Crystal  Symmetry  Case  Functional  Result
Li2CoSnS4  Pc  -  r²SCAN and PBEsol+U  static relative permittivity 8.0
K2NiF4-type Rb2CdCl4  -  p-type carriers  HSE06 + SOC  (S²σ/τ)_max at T = 300 K 25 ×10¹⁰ W/(m K² s); (S²σ/τ)_max at T = 600 K 40 ×10¹⁰ W/(m K² s); (S²σ/τ)_max at T = 900 K 44 ×10¹⁰ W/(m K² s)
Bi3AsS6  P21/m  -  r²SCAN+rVV10  heat of formation -0.31 eV/atom
HfTi5N5  C2/m  -  DFT-r2SCAN  RMS atomic displacement (N, a axis, 298 K) 0.059 Å; root mean square displacement (RMSD) of N along the crystallographic b axis at 298 K 0.060 Å; rms displacement of N along c at 298 K 0.059 Å
Bi2CoMnO6  C2/c  at 300 K  r²SCAN+U  median mean free path of heat-carrying phonons 20 nm; median heat-carrier speed 2.2 km s⁻¹; median lifetime of heat-carrying phonons 8.6 ps
Pd3P2S8  P-3m1  -  r²SCAN+rVV10  average on-site harmonic force constant for palladium 210 N/m; average on-site harmonic force constant for phosphorus 376 N/m; average on-site harmonic force constant for sulfur 175 N/m
AgCO3  C2/c  -  r²SCAN and HSE06  frequency of the highest polar LO mode 1508 1/cm
Ag2CdSiSe2S2  C2  -  DFT-r2SCAN  atomic volume 23.9 Å³ per atom
β-Yb2Si2O7  -  at 300 K  DFT-r2SCAN  cubic force at classical thermal amplitudes (% of harmonic) 13; percentage contribution of four-phonon processes to the scattering of heat-carrying phonons 13; percentage of κ_lat carried by phonon coherences 3
Zr5Sb3As  P6_3/mcm  -  DFT-r2SCAN  Zr-projected mean phonon frequency 150 1/cm; Sb-projected mean phonon frequency 134 1/cm; As-projected mean phonon frequency 182 1/cm
Bi14Mo5O36  C2  -  DFT-r2SCAN  frequency of the highest polar LO mode 901 1/cm
KSr4(BO3)3  Ama2  -  DFT-r2SCAN  1D u_rms(K) at 0 K 0.064 Å; 1D u_rms(Sr) at 0 K 0.039 Å; 1D u_rms(B) at 0 K 0.054 Å; 1D u_rms(O) at 0 K 0.062 Å